Relaxed structures from a DFT study of the ligand transfer F* + GaCl3 → Cl* + GaFCl2, which hands Cl to a top Zr atom (originally bonded to 6 F) on β-ZrF4(-111)

They can include metastable forms and reference structures, such as a clean host or a free molecule. Learned potentials proposed many of the starting structures, and made any amorphous part.

A slab (Cl3F108GaZr27), relaxed in r2SCAN+rVV10 with the first 40 atoms held:
139
Lattice="12.5928 0 0 -5.6259 14.2797 0 0 0 27.5" pbc="T T F"
F 6.562 5.092 6
F 6.148 13.282 6.017
F -0.37 8.184 6.238
F 1.135 10.67 6.421
F 6.27 8.835 6.526
F -0.159 4.394 6.559
F 0.443 13.901 6.705
F 3.51 0.959 6.776
F 0.489 1.557 6.794
F 4.364 11.042 6.801
F -3.847 11.376 6.829
F 8.179 2.036 6.931
F 2.119 6.652 6.933
F -2.265 6.295 7.135
F 5.268 2.695 7.272
Zr 12.093 0.12 7.498
Zr 0.02 9.569 7.461
F -1.667 10.677 7.642
F 10.385 1.208 7.726
Zr 5.885 4.556 7.659
F 4.163 5.598 7.713
Zr 5.387 9.849 7.846
Zr 4.942 0.502 7.925
Zr -1.109 5.087 8.024
F 9.955 3.728 8.215
F 3.912 8.376 8.154
F -2.123 13.208 8.306
F -4.617 13.315 8.34
F 6.993 10.913 8.529
F 7.528 3.866 8.616
F 1.436 8.527 8.563
Zr -3.421 11.593 8.655
F 5.202 13.104 8.728
Zr 8.681 2.07 8.759
F 0.542 6.084 8.799
Zr 2.582 6.747 8.757
F -1.248 8.412 8.835
F 6.688 1.378 8.873
F 6.454 6.139 8.859
F 0.396 10.797 9.154
F 6.278 8.592 9.332
F -0.303 3.625 9.396
F -3.41 9.617 9.4
F 8.808 0.097 9.473
F -0.165 0.984 9.451
F 4.386 10.828 9.526
F 0.049 13.422 9.478
F 4.024 1.554 9.572
F 5.019 3.975 9.57
F 2.657 4.79 9.681
F -1.955 6.077 9.759
F 4.333 6.817 10.077
F 8.298 7.271 10.115
F 10.348 2.142 10.207
F -1.77 11.546 10.166
F 2.145 12.141 10.18
F 1.72 2.528 10.424
Zr -2.417 7.996 10.414
Zr 4.071 12.69 10.388
F -4.25 12.058 10.649
Zr 6.251 7.137 10.721
F 7.942 2.673 10.766
Zr 3.629 3.161 10.776
F 1.868 7.259 10.803
Zr 0.128 11.92 10.835
Zr -0.337 2.3 10.98
F 6.003 12.636 11.042
F -0.48 7.899 11.145
F 6.798 5.166 11.224
F 0.808 9.959 11.441
F 5.644 8.989 11.596
F 5.599 2.797 11.661
F -0.821 4.247 11.744
F 0.311 0.43 11.783
F -2.537 9.373 11.83
F -0.559 13.785 11.859
F 3.819 14.046 11.902
F 4.012 11.319 11.993
F 9.257 4.316 12.122
F -2.538 6.731 12.119
F 3.466 1.701 12.216
F 3.517 4.615 12.151
F 3.129 8.928 12.179
F 5.053 6.675 12.432
F 7.484 7.393 12.389
Zr 7.316 3.613 12.484
Zr 1.089 8.192 12.485
F -1.016 11.424 12.522
F 1.431 12.169 12.486
Zr 7.519 12.737 12.469
F -3.195 13.64 12.452
F 10.88 1.905 12.585
F 0.867 2.692 12.699
F 6.302 11.129 13.125
F -3.768 11.203 13.099
F -0.101 6.54 13.191
F 8.175 1.984 13.303
Zr -1.748 5.189 13.318
Zr 4.723 9.713 13.272
F 2.349 6.711 13.377
F 5.751 13.58 13.394
Zr 4.104 0.055 13.57
F -0.712 8.906 13.551
F 5.558 4.223 13.658
F 7.797 5.195 13.828
F 1.61 9.68 13.925
Zr 9.979 0.678 13.998
Zr 4.079 5.715 14.038
Zr -2.097 10.386 14.002
F 9.085 8.797 14.111
F 6.446 8.853 14.168
F 2.893 13.526 14.243
F 5.037 1.532 14.327
F 10.107 3.827 14.429
F 2.741 3.973 14.402
F -0.074 4.358 14.414
F 4.082 8.192 14.375
F 0.265 13.416 14.352
F 2.43 1.12 14.531
Zr 7.788 7.236 14.5
F 3.644 10.983 14.48
Zr 1.61 11.792 14.544
F -2.131 12.638 14.513
F -4.776 13.07 14.506
F 9.809 6.439 14.609
F -0.524 1.532 14.761
Zr 1.133 2.708 14.79
F 5.896 6.428 14.848
F -0.209 10.994 14.919
F 9.377 1.594 15.518
F 3.566 5.907 15.831
F -2.454 10.316 15.841
Cl 5.077 13.492 16.24
Ga 7.173 12.803 16.294
F 7.894 7.448 16.356
F 1.903 12.03 16.378
F 1.173 3.072 16.627
Cl 7.126 10.704 16.57
Cl -4.147 14.118 17.359

A slab (Cl3F108GaZr27), relaxed in r2SCAN+rVV10 with the first 40 atoms held:
139
Lattice="12.5928 0 0 -5.6259 14.2797 0 0 0 27.5" pbc="T T F"
F 6.562 5.092 6
F 6.148 13.282 6.017
F -0.37 8.184 6.238
F 1.135 10.67 6.421
F 6.27 8.835 6.526
F -0.159 4.394 6.559
F 0.443 13.901 6.705
F 3.51 0.959 6.776
F 0.489 1.557 6.794
F 4.364 11.042 6.801
F -3.847 11.376 6.829
F 8.179 2.036 6.931
F 2.119 6.652 6.933
F -2.265 6.295 7.135
F 5.268 2.695 7.272
Zr 12.093 0.12 7.498
Zr 0.02 9.569 7.461
F -1.667 10.677 7.642
F 10.385 1.208 7.726
Zr 5.885 4.556 7.659
F 4.163 5.598 7.713
Zr 5.387 9.849 7.846
Zr 4.942 0.502 7.925
Zr -1.109 5.087 8.024
F 9.955 3.728 8.215
F 3.912 8.376 8.154
F -2.123 13.208 8.306
F -4.617 13.315 8.34
F 6.993 10.913 8.529
F 7.528 3.866 8.616
F 1.436 8.527 8.563
Zr -3.421 11.593 8.655
F 5.202 13.104 8.728
Zr 8.681 2.07 8.759
F 0.542 6.084 8.799
Zr 2.582 6.747 8.757
F -1.248 8.412 8.835
F 6.688 1.378 8.873
F 6.454 6.139 8.859
F 0.396 10.797 9.154
F 6.269 8.593 9.339
F -0.156 0.999 9.449
F -0.306 3.63 9.401
F -3.41 9.617 9.402
F 8.805 0.094 9.467
F 4.386 10.827 9.526
F 0.051 13.418 9.47
F 4.005 1.562 9.552
F 5.023 3.977 9.568
F 2.659 4.787 9.67
F -1.963 6.081 9.756
F 4.33 6.817 10.079
F 8.291 7.279 10.136
F 10.35 2.139 10.199
F -1.772 11.546 10.164
F 2.145 12.138 10.175
Zr -2.416 7.997 10.418
Zr 4.067 12.69 10.385
F 1.709 2.554 10.463
Zr 6.242 7.139 10.729
F -4.256 12.05 10.659
F 7.944 2.672 10.769
Zr 3.634 3.161 10.769
F 1.866 7.253 10.804
Zr 0.128 11.918 10.832
Zr -0.339 2.306 10.992
F 6 12.63 11.047
F -0.48 7.9 11.144
F 6.79 5.17 11.23
F 0.804 9.958 11.441
F 5.656 8.997 11.611
F 5.603 2.804 11.652
F -0.824 4.248 11.744
F 0.314 0.427 11.771
F -2.541 9.383 11.835
F -0.549 13.781 11.842
F 3.812 14.047 11.895
F 4.007 11.321 11.992
F 9.249 4.326 12.115
F 3.518 4.62 12.136
F -2.533 6.736 12.123
F 3.483 1.682 12.18
F 3.131 8.924 12.173
F 5.034 6.678 12.441
F 7.462 7.4 12.408
F -3.189 13.627 12.441
Zr 7.316 3.616 12.484
Zr 1.091 8.186 12.485
F -1.023 11.432 12.519
F 1.431 12.167 12.48
Zr 7.515 12.745 12.47
F 10.858 1.914 12.566
F 0.841 2.655 12.759
F -3.788 11.215 13.14
F -0.1 6.54 13.195
F 6.289 11.157 13.162
F 8.179 1.981 13.303
Zr -1.754 5.181 13.327
Zr 4.716 9.717 13.275
F 2.356 6.712 13.383
F 5.749 13.612 13.389
F -0.711 8.906 13.54
Zr 4.114 0.054 13.553
F 5.553 4.207 13.66
F 7.78 5.197 13.828
F 1.613 9.679 13.92
Zr 9.957 0.7 13.988
Zr 4.061 5.674 14.033
Zr -2.096 10.377 13.993
F 9.066 8.798 14.1
F 6.442 8.891 14.222
F 2.887 13.529 14.232
F 5.083 1.527 14.275
F 0.266 13.413 14.346
F 10.062 3.818 14.421
F 2.729 3.932 14.366
F -0.114 4.329 14.379
F 4.066 8.237 14.399
F 2.48 1.148 14.48
Zr 7.772 7.241 14.51
F 3.641 10.995 14.479
Zr 1.611 11.793 14.537
F -2.132 12.643 14.525
F -4.763 13.159 14.51
F 9.791 6.436 14.611
F -0.615 1.561 14.767
F 5.875 6.434 14.837
Zr 1.107 2.675 14.854
F -0.206 10.998 14.903
F 9.351 1.557 15.54
F 3.557 5.872 15.826
F -2.378 10.211 15.838
Cl 5.045 13.382 16.201
Ga 7.212 13.128 16.305
F 7.879 7.467 16.364
F 1.902 12.037 16.373
F 1.157 3.507 16.537
Cl 1.2 0.629 17.079
Cl 7.672 11.22 17.063

A slab (Cl3F108GaZr27), relaxed in r2SCAN+rVV10 with the first 40 atoms held:
139
Lattice="12.5928 0 0 -5.6259 14.2797 0 0 0 27.5" pbc="T T F"
F 6.562 5.092 6
F 6.148 13.282 6.017
F -0.37 8.184 6.238
F 1.135 10.67 6.421
F 6.27 8.835 6.526
F -0.159 4.394 6.559
F 0.443 13.901 6.705
F 3.51 0.959 6.776
F 0.489 1.557 6.794
F 4.364 11.042 6.801
F -3.847 11.376 6.829
F 8.179 2.036 6.931
F 2.119 6.652 6.933
F -2.265 6.295 7.135
F 5.268 2.695 7.272
Zr 12.093 0.12 7.498
Zr 0.02 9.569 7.461
F -1.667 10.677 7.642
F 10.385 1.208 7.726
Zr 5.885 4.556 7.659
F 4.163 5.598 7.713
Zr 5.387 9.849 7.846
Zr 4.942 0.502 7.925
Zr -1.109 5.087 8.024
F 9.955 3.728 8.215
F 3.912 8.376 8.154
F -2.123 13.208 8.306
F -4.617 13.315 8.34
F 6.993 10.913 8.529
F 7.528 3.866 8.616
F 1.436 8.527 8.563
Zr -3.421 11.593 8.655
F 5.202 13.104 8.728
Zr 8.681 2.07 8.759
F 0.542 6.084 8.799
Zr 2.582 6.747 8.757
F -1.248 8.412 8.835
F 6.688 1.378 8.873
F 6.454 6.139 8.859
F 0.396 10.797 9.154
F 6.269 8.592 9.341
F -0.286 3.619 9.371
F -3.403 9.605 9.426
F 8.821 0.101 9.477
F -0.177 0.949 9.477
F 4.397 10.83 9.531
F 0.035 13.449 9.516
F 4.029 1.576 9.555
F 5.005 3.996 9.563
F 2.637 4.793 9.669
F -1.965 6.08 9.754
F 4.333 6.82 10.083
F 8.286 7.259 10.129
F 10.344 2.161 10.175
F -1.764 11.542 10.159
F 2.15 12.158 10.168
F 1.716 2.501 10.397
Zr -2.426 7.983 10.404
Zr 4.082 12.686 10.387
F -4.267 12.071 10.612
Zr 6.249 7.138 10.732
F 7.93 2.634 10.813
Zr 3.611 3.172 10.767
F 1.859 7.238 10.803
Zr 0.149 11.913 10.83
Zr -0.334 2.308 10.965
F -0.504 7.962 11.138
F 5.959 12.754 11.127
F 6.798 5.168 11.241
F 0.938 9.915 11.377
F 5.584 2.833 11.631
F 5.681 8.987 11.619
F -0.898 4.253 11.7
F 0.264 0.491 11.882
F -2.619 9.287 11.908
F 3.742 14.048 11.912
F 4.011 11.308 11.985
F -0.596 13.65 11.952
F 9.198 4.32 12.129
F 3.5 4.635 12.14
F -2.547 6.706 12.108
F 3.478 1.721 12.191
F 3.159 8.905 12.201
F -3.153 13.696 12.339
F 5.063 6.672 12.437
F 7.494 7.397 12.427
F -0.938 11.137 12.417
F 10.846 1.931 12.523
Zr 7.266 3.609 12.5
Zr 1.089 8.189 12.468
F 1.435 12.111 12.491
Zr -5.029 12.778 12.529
F 0.852 2.825 12.657
F -3.805 11.111 13.012
F -0.115 6.483 13.09
F 6.274 11.152 13.15
Zr -1.781 5.163 13.303
Zr 4.738 9.729 13.278
F 8.169 2.002 13.41
F 2.322 6.73 13.402
Zr 4.053 0.09 13.635
F -0.732 8.819 13.574
F 5.627 13.58 13.605
F 5.517 4.239 13.661
Zr 9.899 0.702 13.885
F 7.765 5.169 13.864
F 1.573 9.664 13.919
Zr -2.113 10.338 13.887
Zr 4.052 5.747 14.048
F 5.26 1.514 14.058
F -2.072 12.432 14.137
F 6.482 8.887 14.244
F -3.455 8.795 14.303
F -4.647 13.199 14.347
F 2.907 13.454 14.288
F 2.411 1.262 14.403
F 10.102 3.714 14.373
F 2.694 4.062 14.405
F 4.119 8.168 14.369
F 0.274 13.34 14.382
F -0.131 4.429 14.476
Zr 7.763 7.217 14.532
F 3.624 10.942 14.487
F 9.784 6.391 14.606
Zr 1.565 11.759 14.568
F -0.532 1.6 14.696
Zr 1.077 2.771 14.763
F 5.892 6.429 14.871
F -0.296 10.899 14.939
F 9.65 1.116 15.691
F -2.728 10.734 15.796
F 3.581 5.932 15.854
F 7.898 7.382 16.392
F 1.87 11.886 16.409
Cl -1.749 14.095 16.408
F 1.225 2.922 16.628
Ga -2.582 12.143 17.163
Cl -4.623 12.363 17.659
Cl -1.115 11.265 18.403

A slab (Cl3F108GaZr27), relaxed in r2SCAN+rVV10 with the first 40 atoms held:
139
Lattice="12.5928 0 0 -5.6259 14.2797 0 0 0 27.5" pbc="T T F"
F 6.562 5.092 6
F 6.148 13.282 6.017
F -0.37 8.184 6.238
F 1.135 10.67 6.421
F 6.27 8.835 6.526
F -0.159 4.394 6.559
F 0.443 13.901 6.705
F 3.51 0.959 6.776
F 0.489 1.557 6.794
F 4.364 11.042 6.801
F -3.847 11.376 6.829
F 8.179 2.036 6.931
F 2.119 6.652 6.933
F -2.265 6.295 7.135
F 5.268 2.695 7.272
Zr 12.093 0.12 7.498
Zr 0.02 9.569 7.461
F -1.667 10.677 7.642
F 10.385 1.208 7.726
Zr 5.885 4.556 7.659
F 4.163 5.598 7.713
Zr 5.387 9.849 7.846
Zr 4.942 0.502 7.925
Zr -1.109 5.087 8.024
F 9.955 3.728 8.215
F 3.912 8.376 8.154
F -2.123 13.208 8.306
F -4.617 13.315 8.34
F 6.993 10.913 8.529
F 7.528 3.866 8.616
F 1.436 8.527 8.563
Zr -3.421 11.593 8.655
F 5.202 13.104 8.728
Zr 8.681 2.07 8.759
F 0.542 6.084 8.799
Zr 2.582 6.747 8.757
F -1.248 8.412 8.835
F 6.688 1.378 8.873
F 6.454 6.139 8.859
F 0.396 10.797 9.154
F 6.278 8.592 9.332
F -0.302 3.625 9.396
F -3.41 9.617 9.401
F 8.808 0.097 9.472
F -0.165 0.984 9.452
F 4.386 10.828 9.526
F 0.048 13.423 9.479
F 4.023 1.553 9.572
F 5.019 3.973 9.57
F 2.657 4.79 9.681
F -1.955 6.077 9.759
F 4.333 6.817 10.077
F 8.298 7.272 10.116
F 10.348 2.142 10.207
F -1.77 11.546 10.166
F 2.145 12.142 10.18
F 1.72 2.528 10.424
Zr -2.417 7.996 10.414
Zr 4.07 12.69 10.387
F -4.251 12.058 10.649
Zr 6.25 7.138 10.722
F 7.942 2.674 10.767
Zr 3.629 3.16 10.775
F 1.868 7.259 10.803
Zr 0.128 11.92 10.835
Zr -0.337 2.3 10.98
F 6.003 12.637 11.042
F -0.479 7.9 11.145
F 6.793 5.167 11.226
F 0.807 9.959 11.441
F 5.645 8.99 11.596
F 5.599 2.796 11.663
F -0.824 4.247 11.743
F 0.313 0.432 11.783
F -2.536 9.373 11.83
F -0.558 13.786 11.86
F 3.818 14.044 11.902
F 4.012 11.319 11.991
F 9.254 4.321 12.121
F -2.536 6.733 12.12
F 3.465 1.701 12.217
F 3.517 4.615 12.151
F 3.129 8.928 12.179
F 5.049 6.678 12.435
F 7.483 7.39 12.389
Zr 7.317 3.614 12.484
Zr 1.09 8.192 12.485
F -1.016 11.425 12.523
F 1.431 12.169 12.486
Zr 7.519 12.737 12.469
F -3.195 13.638 12.45
F 10.879 1.904 12.584
F 0.866 2.695 12.699
F 6.302 11.13 13.126
F -3.768 11.202 13.098
F -0.099 6.54 13.191
F 8.175 1.985 13.304
Zr -1.747 5.191 13.318
Zr 4.722 9.714 13.272
F 2.352 6.713 13.379
F 5.751 13.582 13.395
Zr 4.103 0.054 13.571
F -0.712 8.906 13.552
F 5.557 4.22 13.659
F 7.794 5.194 13.83
F 1.61 9.682 13.925
Zr 9.978 0.679 14
Zr 4.078 5.71 14.038
Zr -2.098 10.386 14.002
F 9.086 8.794 14.111
F 6.447 8.852 14.168
F 2.891 13.528 14.244
F 5.024 1.531 14.34
F 10.108 3.825 14.425
F 2.742 3.97 14.401
F -0.074 4.359 14.415
F 4.078 8.206 14.383
F 0.264 13.417 14.352
F 2.422 1.116 14.529
Zr 7.786 7.236 14.501
F 3.644 10.988 14.476
Zr 1.609 11.793 14.544
F -2.133 12.638 14.513
F -4.777 13.066 14.507
F 9.808 6.437 14.609
F -0.525 1.532 14.761
Zr 1.132 2.707 14.79
F 5.892 6.43 14.847
F -0.211 10.994 14.92
F 9.38 1.596 15.52
F 3.563 5.906 15.83
F -2.46 10.322 15.84
Cl 5.074 13.493 16.24
Ga 7.169 12.8 16.293
F 7.894 7.443 16.357
F 1.906 12.026 16.379
F 1.172 3.075 16.626
Cl 7.117 10.701 16.573
Cl -4.15 14.115 17.359
